Σ5 (001) twist grain boundary in rock-salt HfN by r2SCAN + Landauer transport (remark: this method missed its lab check on pure metals' clean boundaries; may not be converged) -> RA product 1.31 fΩ m², ⟨R⟩, average electron reflection probability 58.4 %, Landauer conductance divided by cross-sectional area 0.4447 ×10¹⁵ S/m²
the bcc W(110) / about 5 Å of melt-quenched TiN / bcc W(110) junction, mean of 3 small samples, listed from the bottom up, close-packed rows parallel by r2SCAN + Landauer transport (remark: this method missed its lab check on sharp joins of pure metals; a learned potential made the glass; the film has reacted with the leads) -> RA product 3.23 fΩ m²
asymmetric 69° grain boundary (-3 -7 5)/(3 -1 11) in L10 TiAl by LAK + Landauer transport (remark: the same calculation in r2SCAN missed its lab check on pure metals' clean boundaries; without spin, though a magnetic state lies lower) -> RA product 1.88 fΩ m², average probability that an electron coming from the (-3 -7 5) grain is reflected 62.2 %, average probability that an electron coming from the (3 -1 11) grain is reflected 57.9 %, Landauer conductance divided by cross-sectional area 0.3195 ×10¹⁵ S/m²
metal-to-metal interface of fcc Cu(111) with an interfacial O dose of 28.6 × 10¹⁴ at/cm², listed from the bottom up, close-packed rows parallel, the two leads twinned by LAK + Landauer transport (remark: the same calculation in r2SCAN missed its lab check on sharp joins of pure metals; an idealized interface; a lower structure may exist) -> RA product 84.1 fΩ m², ⟨R⟩, average electron reflection probability 98.9 %, Landauer conductance divided by cross-sectional area 0.01177 ×10¹⁵ S/m²
fcc Cu(111) / L12 Ni3Si(111) junction, listed from the bottom up, matched at 4:1 surface cells, strained by up to 1.6%, close-packed rows parallel by PBEsol + Landauer transport (remark: the same calculation in r2SCAN missed its lab check on sharp joins of pure metals; an idealized interface) -> RA product 7.99 fΩ m², 1 − T̄ for electrons incident from the lower Cu (T̄ = mean transmission probability) 91.2 %, ⟨R⟩ from the top Ni3Si side 65.8 %, Landauer conductance divided by cross-sectional area 0.09827 ×10¹⁵ S/m²